First-principles data

[r2SCAN+rVV10] Fm-3m Pb(110) on Pbcm PbO(100): minimum interfacial distance = 3.54 Å, dipole potential step across the interface = 0.269 eV
[r2SCAN+rVV10 with HSE06 band edges] orthorhombic MgSiN2 (100) covered by tetragonal TaP (001) (remark: this method failed a lab check: a barrier's change between two metals on one substrate): electron injection barrier = 2.70 eV, hole injection barrier = 2.89 eV